r2SCAN predicts that monoclinic ordered Sn0.25Ge0.75Se0.75Te0.25 (space group Cm) has a formation energy of -0.2 eV/atom.
PBEsol predicts that monoclinic Cs2AuCuSe2 (space group C2/m) has a shear modulus (VRH average) of 6.02 GPa, a VRH-averaged elastic modulus E of 16.01 GPa, a ν_H of 0.330, a v_L (polycrystal) of 2.146 km s⁻¹ and a transverse sound velocity v_t of the polycrystalline aggregate of 1.082 km s⁻¹.
r2SCAN predicts that Cs substituting for Rb in Rb2PdH6 (space group Fm-3m) (1 in 8) has a lattice parameter a of 8.593 Å, an average nearest-neighbor distance at the 12-coordinate dopant site of 3.146 Å and a ΔV/V (per-atom volumes) of 2.372 %.
vdW-DF3-opt2 gives LaSc2Rh9 (space group C2/m) a D(E) averaged from about 0.4 eV below to about 0.4 eV above E_F of 1.018 states/eV per atom.
HSE06+D3 gives trigonal ZrP2O6F2 (space group P-3m1) a theoretical band gap E_g of 6.1 eV.
HSE06 gives the point defect V(Te)× in monoclinic HfPTe (space group C2/m) (30-atom host supercell, chemical potentials taken from the elemental phases) (remark: doubtful: it includes the strain energy of another functional's geometry) an energy of formation of 2.5 eV.
r2SCAN gives the (11-20) surface of MgYPt4Al2 (space group R-3m) (6.4 Å film) a surface energy per unit area of 1.5 J/m².
PBEsol gives the point defect Ta(Ag) in delafossite silver indium oxide (sublattice concentration 1/7) (remark: doubtful: differences from other cells or methods may come from unequal k-meshes, smearings or other settings) a largest on-site spin moment of 0.567 Bohr magnetons.
rVV10 gives a neutral Pt interstitial in Sn2Pt3S3Se7 (space group P3m1) (45-atom cell, from the pure elements) (remark: doubtful: the cells may differ in a second way, such as a distortion that only some of them made, so their differences needn't come from the stated change) an energy of formation of 0.8 eV.
PBEsol gives monoclinic BeZn3SeTe3 (010) (space group Cm) (6.2 Å slab) an E_vac − E_VBM of 5.5 eV.
SCAN predicts that the point defect V(Zr)× (6-fold site) in tetragonal Zr3Ge2 (space group P4/mbm) (30-atom simulation cell) has a D(E) averaged from about 0.4 eV below to about 0.4 eV above E_F of 0.693 states/eV per atom.
HSEsol+SOC gives tetragonal LaIrSbO (100) (space group P4/nmm) (8.4 Å slab) a D(E) averaged from about 0.2 eV below to about 0.2 eV above E_F of 0.183 states/eV per atom.
r2SCAN gives tetragonal ThPt2B2C (100) (space group I4/mmm) (7.6 Å slab) a D(E) averaged from about 0.2 eV below to about 0.2 eV above E_F of 0.649 states/eV per atom.
HSE06 gives tetragonal HfPd4In3 (100) (space group I4/mmm) (6.9 Å slab) (remark: doubtful: it includes the strain energy of another functional's geometry) a surface energy per unit area of 1.1 J/m².
HISS predicts that orthorhombic Ti5Ge (100) (space group Cmmm) (5.8 Å slab) (remark: doubtful: it includes the strain energy of another functional's geometry) has a surface energy per unit area of 1.9 J/m².
HSE06 gives rhombohedral Ba2AuP (11-20) (space group R3m) (11.4 Å slab) an EA of 1.9 eV.